First-principles data

Compound & Case & Method & Remark & Activation energy Ea with respect to the adsorbed reactant state [eV] & Transition state energy ETS referenced to the free reactants [eV] & Activation energy of the reverse reaction [eV] \\
\hline
α-cristobalite SiO₂(101) surface with 4.9 single silanols/nm² & etch step (*CH2)2(*O)SiF + H(g) → (*CH2)2SiF• + *OH (H• breaking the Si-O back bond, from the O side; CH2 in place of two of the site's O neighbours), cell area 1.63 nm² & rev-vdW-DF2//r2SCAN+rVV10 & r2SCAN+rVV10 missed its lab check on barriers; a lower path may exist; semilocal DFT tends to lower or remove radicals' barriers & 1.39 & 1.29 & 0.42 \\